Simulation summary

With HSE06 on r2SCAN geometries, we obtain for a Ga atom (bonded to 5 O; 3.98 Å from the defect) at interstitial H (charge -1; as H on metal; nearest metals In at 1.8 Å, In at 2.9 Å, Zn at 3.3 Å, In at 3.4 Å and Zn at 3.5 Å) in InGaZnO4 in a low-density amorphous state at 5.24 g/cm³ (remark: such values missed their lab check; a learned potential made the glass; usually not the lowest form at this charge) a ⁷¹Ga quadrupole coupling constant (C_Q) of 9.5 MHz.
With HSE06 on r2SCAN geometries, we obtain for a Ga atom (bonded to 4 O; 3.78 Å from the defect) at an O vacancy (charge +2; the missing O was bonded to 1 In and 2 Ga; nearest metals Ga at 2.2 Å, In at 2.6 Å, Ga at 3.0 Å, Zn at 3.4 Å and In at 3.5 Å) in In-Ga-Zn oxide (amorphous, 1:3:2 metal atomic ratio) (remark: such values missed their lab check; a learned potential made the glass; includes a lasting rearrangement of the glass) a ⁷¹Ga quadrupole coupling constant (C_Q) of -7.7 MHz.
With r2SCAN, we obtain for a Ga atom (bonded to 4 O; 3.64 Å from the defect) at an O vacancy (charge 0; the missing O was bonded to 2 In, 1 Ga and 1 Zn; nearest metals In at 1.9 Å, In at 2.2 Å, Ga at 2.4 Å, Zn at 3.0 Å and Zn at 3.4 Å) in amorphous In-Ga-Zn oxide (In:Ga:Zn = 2:1:3) (remark: such values missed their lab check; a learned potential made the glass; includes a lasting rearrangement of the glass) a ⁷¹Ga quadrupole coupling constant (C_Q) of 15.7 MHz and a η (EFG) of 0.83.
With r2SCAN, we obtain for a Ga atom (bonded to 4 O; 3.09 Å from the defect) at interstitial H (charge +1; as a hydroxyl; nearest metals Ga at 2.4 Å, Ga at 2.5 Å, Ga at 2.7 Å, Ga at 3.1 Å and Ga at 3.3 Å) in non-crystalline Ga2O3 (remark: such values missed their lab check; a learned potential made the glass; includes a lasting rearrangement of the glass) a ⁷¹Ga quadrupole coupling constant (C_Q) of 29.0 MHz and a η (EFG) of 0.39.
Calculations on a Ga atom (bonded to 5 O; 2.95 Å from the defect) at interstitial H (charge -1; as a hydroxyl; nearest metals Ga at 2.4 Å, In at 2.5 Å, Ga at 2.8 Å, Ga at 2.9 Å and In at 3.0 Å) in In-Ga-Zn oxide (amorphous, 1:2:1 metal atomic ratio) with HSE06 on r2SCAN geometries (remark: such values missed their lab check; a learned potential made the glass; it may ionize in a larger cell; metals trap two of the electrons, and in HSE06 such forms are almost never as stable as charge +1; includes a lasting rearrangement of the glass) yield a ⁷¹Ga quadrupole coupling constant (C_Q) of -16.1 MHz.
With HSE06 on r2SCAN geometries, we obtain for a Ga atom (bonded to 4 O; 3.65 Å from the defect) at an O vacancy holding two H (charge +2; as one H on metal and a hydroxyl; the missing O was bonded to 2 In, 1 Ga and 1 Zn; nearest metals Ga at 1.9 Å, Zn at 2.4 Å, In at 2.7 Å, In at 3.0 Å and In at 3.7 Å) in In-Ga-Zn oxide (amorphous, 3:2:1 metal atomic ratio) (remark: such values missed their lab check; a learned potential made the glass) a ⁷¹Ga quadrupole coupling constant (C_Q) of -15.7 MHz.
With r2SCAN, we obtain for a Ga atom (bonded to 4 O; to 5 O without the defect; 2.86 Å from the defect) at an O vacancy holding one H (charge -1; as H on metal; the missing O was bonded to 2 Ga and 2 Zn; nearest metals Ga at 1.4 Å, Ga at 1.7 Å, Ga at 2.1 Å, Ga at 3.0 Å and Ga at 3.6 Å) in amorphous gallium-zinc oxide (5:1 Ga:Zn) (remark: such values missed their lab check; a learned potential made the glass; metals trap two of the electrons, and in HSE06 such forms are almost never as stable as charge +1) a ⁷¹Ga quadrupole coupling constant (C_Q) of 20.9 MHz and a η (EFG) of 0.52.
With r2SCAN, we obtain for a Ga atom (bonded to 5 O at 1.88 to 2.02 Å) in amorphous In-Ga-Zn oxide (In:Ga:Zn = 2:2:1) (defect-free, quenched sample 7) (remark: such values missed their lab check; a learned potential made the glass) a ⁷¹Ga quadrupole coupling constant (C_Q) of 7.6 MHz and a η (EFG) of 0.78.
With LAK on r2SCAN geometries, we obtain for a Ga atom (bonded to 4 O at 1.83 to 1.92 Å) (the lower in coupling of 2 such) in amorphous Ga-Zn oxide (Ga:Zn = 1:1) (defect-free, quenched sample 2) (remark: such values missed their lab check; a learned potential made the glass) a ⁷¹Ga quadrupole coupling constant (C_Q) of -7.4 MHz.
With LAK on r2SCAN geometries, we obtain for a Ga atom (bonded to 4 O; 3.72 Å from the defect) at interstitial H (charge +1; as a hydroxyl; nearest metals Zn at 2.5 Å, Zn at 2.5 Å, Zn at 2.7 Å, Zn at 2.9 Å and Zn at 3.2 Å) in amorphous gallium-zinc oxide (1:2 Ga:Zn) (remark: such values missed their lab check; a learned potential made the glass; includes a lasting rearrangement of the glass; the sign means little, as η is near 1) a ⁷¹Ga quadrupole coupling constant (C_Q) of 16.5 MHz.
Calculations on a Ga atom (bonded to 4 O at 1.82 to 1.88 Å) in In-Ga-Zn oxide (amorphous, 3:1:2 metal atomic ratio) (defect-free, melt-quenched sample 4) with HSE06 on r2SCAN geometries (remark: such values missed their lab check; a learned potential made the glass) yield a ⁷¹Ga quadrupole coupling constant (C_Q) of -13.9 MHz.
Calculations on a Ga atom (bonded to 4 O; 3.71 Å from the defect) at interstitial H (charge -1; as H on metal; nearest metals In at 1.8 Å, In at 1.9 Å, Ga at 2.8 Å, Ga at 3.0 Å and Ga at 3.7 Å) in amorphous indium-gallium oxide (3:1 In:Ga) with LAK on r2SCAN geometries (remark: such values missed their lab check; a learned potential made the glass; usually not the lowest form at this charge) yield a ⁷¹Ga quadrupole coupling constant (C_Q) of 15.9 MHz.